compound, space group, case, functional, remark, result
Zn2BeO3, No. 44, -, DFT-r2SCAN, signs depend on the cell's orientation, d15 coefficient -6.2 pC/N; d24 coefficient 7.9 pC/N; d31 coefficient -2.0 pC/N; d32 coefficient 3.3 pC/N; d33 coefficient -1.6 pC/N
BaZr2O5, No. 12, T = 300 K, DFT-r2SCAN, -, "median group velocity v_g of the heat carriers in the direction of maximum thermal conductivity 2.1 km s⁻¹; median phonon lifetime (heat-carrying modes, κ_max direction) 0.73 ps"
Ba3Er4O9, R32, -, DFT-r2SCAN, 4f levels left out, distance to the convex hull 11 meV atom⁻¹; density ρ 7.68 g/cm^3
K4CdBr6, R-3c, electrons, HSE06 with spin–orbit coupling, -, absolute Seebeck coefficient S(T = 300 K) at doping level N = 1e+18 cm⁻³ -382 μV/K; absolute Seebeck coefficient S(T = 300 K) at doping level N = 1e+19 cm⁻³ -194 μV/K; absolute Seebeck coefficient S(T = 300 K) at doping level N = 1e+20 cm⁻³ -59 μV/K
Sc2(SeO3)2(SeO4), P21/c, holes, r²SCAN with spin–orbit coupling, "The holes are so heavy that they may hop rather than move in bands, which the calculation assumes", absolute Seebeck coefficient S(T = 300 K) at doping level N = 1e+18 cm⁻³ 699 μV/K; absolute Seebeck coefficient S(T = 300 K) at doping level N = 1e+19 cm⁻³ 501 μV/K; absolute Seebeck coefficient S(T = 300 K) at doping level N = 1e+20 cm⁻³ 302 μV/K; absolute Seebeck coefficient S(T = 300 K) at doping level N = 1e+21 cm⁻³ 102 μV/K
SrZrO3, No. 127, -, DFT-r2SCAN, -, band center of the strongest IR absorption 509 1/cm; integrated IR intensity (strongest peak) 1474 km/mol; summed IR intensity ΣI_IR 6544 km/mol; max. polar LO freq. 740 1/cm
CaAg2ZrF8, I-4, -, DFT-r2SCAN, -, distance to the convex hull 36 meV atom⁻¹; E_coh 4.84 eV per atom; density ρ 4.93 g/cm^3
KZn(BH4)3, No. 146, -, DFT-r2SCAN, -, distance to the convex hull 16 meV atom⁻¹; E_coh 3.08 eV per atom; density ρ 1.27 g/cm^3
CaHf2TeO8, No. 65, -, DFT-r2SCAN, without LO-TO splitting, ω_max(Γ) 803 1/cm
BaTeF6, No. 43, -, DFT-r2SCAN, -, average on-site force constant of Ba 99 N/m; average on-site force constant of Te 494 N/m; average on-site force constant of F 111 N/m
Sr2PdPtO6, R-3, -, DFT-r2SCAN, -, rms atomic displacement of strontium per Cartesian direction at 0 K 0.040 Å; rms atomic displacement of palladium per Cartesian direction at 0 K 0.030 Å; rms atomic displacement of platinum per Cartesian direction at 0 K 0.026 Å; rms atomic displacement of oxygen per Cartesian direction at 0 K 0.068 Å
InGaN2, No. 26, "N 1s core level, reference: TiN, in space group 225", DFT-r2SCAN, -, electron binding energy with the valence band edge E_v taken as zero 395.48 eV; XPS chemical shift -1.69 eV; initial-state term of the binding energy shift ΔE_B -2.17 eV; final-state contribution to the core-level shift 0.48 eV
BaCu2P4, No. 70, -, HSE06 with spin–orbit coupling, -, undoped electrical conductivity over relaxation time at 300 K 13 ×10¹⁸ per Ω m s; undoped electrical conductivity over relaxation time at 600 K 15 ×10¹⁸ per Ω m s; undoped electrical conductivity over relaxation time at 900 K 18 ×10¹⁸ per Ω m s
Sr2PO3N, No. 62, holes in the valence band, r²SCAN with spin–orbit coupling, -, absolute Seebeck coefficient S(T = 600 K) at doping level N = 1e+18 cm⁻³ 714 μV/K; absolute Seebeck coefficient S(T = 600 K) at doping level N = 1e+19 cm⁻³ 516 μV/K; absolute Seebeck coefficient S(T = 600 K) at doping level N = 1e+20 cm⁻³ 317 μV/K; absolute Seebeck coefficient S(T = 600 K) at doping level N = 1e+21 cm⁻³ 122 μV/K
La4NiCo3O12, P-1, -, r²SCAN+U, -, r.m.s. amplitude of vibration of cobalt parallel to the a axis at 298 K 0.057 Å; √⟨u_b²⟩ of Co at 298 K 0.056 Å; rms thermal displacement of Co atoms parallel to c at 298 K 0.057 Å; r.m.s. amplitude of vibration of oxygen parallel to the a axis at 298 K 0.087 Å; √⟨u_b²⟩ of O at 298 K 0.081 Å; rms thermal displacement of O atoms parallel to c at 298 K 0.083 Å
rock-salt LaP, No. 225, "La 3d core level, reference: fcc lanthanum, in space group 225", DFT-r2SCAN, -, XPS chemical shift 0.47 eV; initial-state term of the binding energy shift ΔE_B -1.04 eV; final-state contribution to the core-level shift 1.50 eV